Computed values

PbTe3Ti (R3m)
functional: PBE
remark: doubtful: it includes the strain energy of another functional's geometry
formation energy: -0.56 eV per atom

ordered Mg2Ge0.5Si0.5O4 (Ima2), neutral Mg-site vacancy (site 3 of 4), 28-atom host supercell, chemical potentials taken from the elemental phases
functional: MACE-MPA-0 (machine-learned potential)
formation energy: 7.98 eV

Sc2GaAlS6 (R3), neutral S vacancy (site 2 of 2), 30-atom cell, from the pure elements
functional: BLYP
remark: doubtful: it includes the strain energy of another functional's geometry
formation energy: 1.34 eV

Fe2Ni (Immm), neutral Fe-on-Ni antisite defect, 27-atom supercell, Fe-rich conditions
functional: PBEsol
formation energy: 0.50 eV

As2Ga3Sb (Imm2), (010) facet, d_slab = 12.3 Å
functional: PBEsol
electron affinity: 4.06 eV

ordered Ta0.5Nb0.5Te4 (P422)
functional: r2SCAN
remark: doubtful: the k-mesh, or the interpolation on it, may be too coarse
highest zone-centre vibration of the computed cell: 215.3 cm⁻¹

IrPtSi2 (Pmn21), (100) facet, d_slab = 3.5 Å
functional: rev-vdW-DF2
work function: 4.86 eV

CdSb2Sn (R3m), (11-20) facet, d_slab = 9.4 Å
functional: PBE
mean distance to the nearest neighbour: 2.817 Å
distance between the film's outermost nuclei: 8.141 Å
shortest distance between two atoms: 2.762 Å

ordered Al0.5Ga0.5P0.5As0.5 (Pmc21), (010) facet, d_slab = 6.8 Å
functional: HSE06@PBE
calculated smallest direct gap: 2.034 eV

GeNbSeTa (P1)
functional: PBE
energy of mixing from Nb2GeSe and Ta2GeSe in the Imm2 structure: -1.849 meV/atom

ordered MoSe1.5Te0.5 (P3m1), neutral Mo-site vacancy (next to 3 Se and 3 Te), 24 atoms/cell
functional: PBE+D3(BJ)
mean outward shift of the defect site's first shell of neighbours: -0.086 Å
largest shift of a host atom: 0.133 Å

ordered PtSe0.25S1.75, ultrathin sheet
functional: HSE06
remark: doubtful
ionization potential: 6.99 eV

Mn2Ru3 (Immm), (001) facet, d_slab = 6.6 Å
functional: PBE
remark: not the ground state
calculated band gap: 0.00 eV

BiCuOTe (P4/nmm), (100) facet, d_slab = 4.0 Å
functional: PBE+rVV10L
remark: doubtful: it includes the strain energy of another functional's geometry
surface energy: 0.47 J/m²

HfO4Sn (Pmn21)
functional: MACE-MPA-0+D3(BJ) (machine-learned potential)
bulk modulus: 200 GPa

AgAlCu (P3m1)
functional: PBE+D3(BJ)
density of states within about 0.4 eV of the Fermi level: 0.314 states/eV per atom

Sn3GeO8 (Pmmm)
functional: PBEsol
lattice constant a: 3.145 Å
lattice constant b: 6.609 Å
lattice constant c: 6.675 Å

MgCdZn8Se10 (Pm)
functional: r²SCAN+rVV10
volume: 23.4 Å³ per atom

pyrite-type palladium diselenide, (001) facet, d_slab = 12.5 Å
functional: PBE
surface energy: 0.21 J/m²

Ag3NbS4 (P-43m)
functional: PBE
volume: 28.3 Å³ per atom

Pt2Si3 (P63/mmc), (0001) facet, d_slab = 18.0 Å
functional: PBEsol
surface energy: 1.34 J/m²

Ba2ZrNbO6 (Fm-3m), Sb substituting for Nb, 1 in 4
functional: PBE
lattice constant a: 8.444 Å
mean distance from the doped site to its 6 nearest neighbours: 2.222 Å
change in volume per atom: 3.204 %

MoSe4Ti (Pmma)
functional: PBE+D2
density of states within about 0.4 eV of the Fermi level: 0.600 states/eV per atom

Lu2Co3Ru3B4 (Cmmm)
functional: PBEsol
mean distance from Ru to its 4 nearest neighbours: 2.112 Å

SnSeTe (P3m1), sheet, 4 layers
functional: LDA
density of states within about 0.2 eV of the Fermi level: 0.442 states/eV per atom

ordered Zn0.5Hg0.5S (Cm), Cd atom occupying a Hg lattice site (site 2 of 2), 1 out of 9
functional: PBE
lattice constant a: 6.984 Å
lattice constant b: 12.11 Å
lattice constant c: 6.603 Å
mean distance from the doped site to its 4 nearest neighbours: 2.587 Å
change in volume per atom: -0.180 %

zinc-blende SiGe (F-43m), (110) surface, 11.7 Å film, hydrogen-capped
functional: r2SCAN
electron affinity: 3.37 eV

Al2GaN3 (Cmc21), (100) facet, d_slab = 4.7 Å
functional: HSE06@PBE
ionization potential: 6.32 eV

ordered GaP0.75As0.25 (Amm2)
functional: PBEsol0
calculated band gap: 2.63 eV
measured: GaP0.75As0.25 (alloy, F-43m): band gap 2.12 eV (300 K, indirect, single-crystal epitaxial film, optical measurement)

barium calcium tungstate (I4/m), neutral O-site vacancy (6-fold site), 30 atoms/cell
functional: PBE
remark: doubtful
net spin moment of the cell: 0.310 μB
largest spin moment on one atom: 0.097 μB

CuTiSn (P63mc), (10-10) surface, 11.5 Å film
functional: PBE
surface energy: 1.31 J/m²

gold(I) bromide (P42/ncm)
functional: SCAN
calculated band gap: 1.66 eV